Computed values

r2SCAN predicts that ordered Hf0.5Ti0.5O2 in Cmmm, orthorhombic has an atomic volume of 11.5 Å3/atom.
r2SCAN predicts that ScF3 in Pm-3m has a magnetic moment per atom of 0.00 μB per atom.
r2SCAN predicts that the B3O6Y (11-1) surface in C2, monoclinic has a surface formation energy of 1.02 J m-2.
r2SCAN predicts that CsCu3Te3 in Pm-3n, cubic has an atomic volume of 27.6 Å3/atom.
r2SCAN predicts that GaIrO4 in P21/c, monoclinic has a largest site-resolved magnetic moment of 0.50 μ_B, a μ_0M_s of 0.00 T, a magnitude of the spin polarization at the Fermi level of 0.00 % and an E(lowest non-FM order) − E(FM) of -36 meV per magnetic atom.
r2SCAN predicts that Ca2Ga3Pd in Cm, monoclinic has a shear modulus of 34 GPa and a Young's modulus E of 88 GPa.
r²SCAN+rVV10 gives neutral V_Te in BiSmTe3 in R3m, rhombohedral (remark: 4f moments left out) a change in net magnetic moment per vacancy of 0.00 μ_B.
r2SCAN gives the Er2Sn4Zr3 (100) surface in P21/c, monoclinic a surface formation energy of 1.22 J m-2.
r2SCAN predicts that AlCMo2 MAX phase has a crystallographic density Dx of 7.26 g/cm^3, an E_hull (compound itself excluded from the hull) of 65 meV per atom, a cohesion energy of 5.79 eV/atom and a Fermi-level density of states of 0.43 per eV per atom.
PBEsol predicts that BaPt in P63/mmc, hexagonal has an enthalpy of formation of -0.74 eV/atom.
r²SCAN+rVV10 gives Ir3Lu2Os in P63/mmc, hexagonal a magnetic moment per atom of 0.00 μB per atom.
r²SCAN+rVV10 predicts that the COSc2 (10-14) surface in R-3m, rhombohedral has an E_vac − EF of 3.37 eV.